DFT results

According to r2SCAN+SOC, Ge-site Sn (SnGe) in C11b MoGe<sub>2</sub> (1 in 18) has a density of states within about 0.4 eV of the Fermi level of 0.204 states/eV per atom.
At the DFT (r2SCAN) level, hexagonal MoHfN<sub>2</sub> in P-6m2 shows a lattice constant a of 3.621 Å and a lattice constant c of 4.438 Å.
According to DFT (r2SCAN), Pd-site Ag (AgPd) in tetragonal PdRu<sub>3</sub>Sc<sub>4</sub> in P4/mmm (1 in 4) has a lattice constant a of 4.546 Å, a lattice constant c of 6.450 Å, a mean distance from the doped site to its 8 nearest neighbours of 2.847 Å and a change in volume per atom of 0.651 %.
According to DFT (r2SCAN), monoclinic In<sub>5</sub>NP<sub>2</sub>As<sub>2</sub> in Cm has a lattice constant a of 13.58 Å, a lattice constant b of 4.109 Å and a lattice constant c of 10.07 Å.
According to hybrid DFT (HSE06), a neutral S vacancy (VS) (site 1 of 2) in rhombohedral ScCsS<sub>2</sub> in R3m (28-atom cell) (remark: doubtful: the moment doesn't fit the electron count, so bands are partly filled on this k-mesh) has a calculated widest gap near the Fermi level of 2.222 eV, a calculated gap between filled and empty levels of 0.000 eV, a net spin moment of the cell of 0.750 μB and a largest spin moment on one atom of 0.061 μB.
At the hybrid DFT (HSE06) level, monoclinic HgCd<sub>2</sub>Mg<sub>2</sub>S<sub>5</sub> in Cm shows a shortest distance between two atoms of 2.447 Å.
According to DFT (r2SCAN), cubic IrFeV<sub>6</sub> in Pm-3 has a Poisson's ratio (Hill average) of 0.288, a longitudinal speed of sound in a polycrystal of 6.739 km/s, a transverse speed of sound in a polycrystal of 3.677 km/s and an elastic Debye temperature of 520.5 K.
According to DFT (r2SCAN), a neutral Cd vacancy (VCd) (site 2 of 4) in monoclinic ZnCd<sub>4</sub>SeTe<sub>4</sub> in Cm (30-atom cell, from the pure elements) has a defect formation energy of 3.0 eV.
At the MACE-MPA-0 (machine-learned potential) level, tetragonal AgSr<sub>8</sub> in I4/mmm shows a lowest optical phonon at the zone centre (negative if imaginary) of -26.35 cm⁻¹.
At the r2SCAN+D3(BJ) level, Se-site Te (TeSe) (next to 3 W) in rhombohedral WTaS<sub>2</sub>Se<sub>2</sub> in R3m (1 in 8) shows a substitution energy of 0.8 eV.
According to DFT (r2SCAN), the tetragonal MoTi<sub>4</sub>C<sub>4</sub>(001) surface in I4/m (8.6 Å film) has a mean distance to the nearest neighbour of 2.074 Å, a distance between the film's outermost nuclei of 6.637 Å and a shortest distance between two atoms of 2.045 Å.
According to N12, the (101) surface of YRhPO in P4/nmm (10.5 Å film) has a work function of 4.2 eV.
According to DFT (PBEsol), monoclinic ZnCdMgSe<sub>2</sub>S in C2 has a mean electronic relative permittivity of 6.112 and a long-wavelength refractive index (mean over directions) of 2.472.
At the DFT (PBEsol) level, Sn-site Ga (GaSn) in monoclinic SnNi<sub>6</sub>Se<sub>2</sub> in Cm (1 in 4) shows a substitution energy of -0.5 eV.
At the DFT (r2SCAN) level, the post-perovskite SnCaO<sub>3</sub>(110) surface (6.0 Å film) shows a surface energy of 1.4 J/m².
According to AM05, a neutral Si vacancy (VSi) in tetragonal Mg<sub>4</sub>BaGe<sub>2</sub>Si in P4/mmm (32-atom cell) has a density of states within about 0.4 eV of the Fermi level of 0.262 states/eV per atom.
At the TM level, the monoclinic Co<sub>2</sub>NiSe<sub>4</sub>(001) surface (15.8 Å film) shows a density of states within about 0.2 eV of the Fermi level of 0.841 states/eV per atom.
According to hybrid DFT (HSE06), a neutral S vacancy (VS) (site 1 of 4) in orthorhombic ReMoW<sub>2</sub>S<sub>8</sub> in Imm2 (24-atom cell) has a density of states within about 0.4 eV of the Fermi level of 0.088 states/eV per atom.
According to DFT (PBEsol), the (11-20) surface of RuIrPd in P3m1 (4.1 Å film) has a work function of 4.8 eV.
According to HISS, the wolframite-type MoMgO<sub>4</sub>(001) surface (7.3 Å film) has an ionization potential of 9.0 eV.
At the DFT (r2SCAN) level, Bi-site Pd (PdBi) in tetragonal Bi<sub>2</sub>O<sub>2</sub>Se in I4/mmm (1 in 10) shows a lattice constant a of 3.881 Å, a lattice constant c of 12.86 Å, a mean distance from the doped site to its 4 nearest neighbours of 2.527 Å and a change in volume per atom of 4.059 %.
At the r2SCAN+SOC level, the tetragonal AlMo<sub>4</sub>Nb<sub>5</sub>(110) surface in P4/mmm (4.6 Å film) shows a density of states within about 0.2 eV of the Fermi level of 1.079 states/eV per atom.
At the vdW-DF-cx level, a (110) film of HfTiCu (about 11 Å thick, with Au for the outermost Cu) shows a density of states within about 0.2 eV of the Fermi level of 0.828 states/eV per atom, a spin polarisation near the Fermi level of 14.17 % and a largest spin moment on one atom of 0.973 μB.
According to BLYP, B8 AlAs (remark: doubtful) has a density of states within about 0.4 eV of the Fermi level of 0.263 states/eV per atom.
At the HISS+SOC level, a (010) slab of Al<sub>4</sub>AuPtBa<sub>2</sub> (about 8 Å thick (on the ordered crystal's own axes)) shows a calculated band gap of 0.0 eV.
According to HISS, the monoclinic Zn<sub>2</sub>SiF<sub>8</sub>(001) surface in C2/m (8.5 Å film) has a calculated smallest direct gap of 8.457 eV.
According to MACE-MPA-0 (machine-learned potential), a neutral O interstitial in Mg4SnSiO8 in C2/m (28-atom cell, from the pure elements) has a defect formation energy of 1.2 eV.
At the EV93 level, a (11-20) film of Mg2InN (about 8 Å thick (on the ordered crystal's own axes)) (remark: doubtful) shows a density of states within about 0.2 eV of the Fermi level of 0.298 states/eV per atom.
At the DFT (PBEsol) level, CsRbNa2SeS in Imm2 shows a volume of 30 Å³ per atom.
At the optB88-vdW level, a neutral Se-on-Pt antisite in TaPtSe2Te2 in P-3m1 (24-atom cell, from the pure elements) (remark: doubtful: it includes the strain energy of another functional's geometry) shows a defect formation energy of 1.6 eV.
At the TM level, the orthorhombic ordered PbSe<sub>0.5</sub>Te<sub>0.5</sub>(100) surface in Pmn2<sub>1</sub> (6.8 Å film) shows an ionization potential of 4.6 eV.
At the DFT (LDA) level, Ta-site Nb (NbTa) in hexagonal WTaSSe<sub>3</sub> in P-6m2 (1 in 6) shows a density of states within about 0.4 eV of the Fermi level of 0.398 states/eV per atom.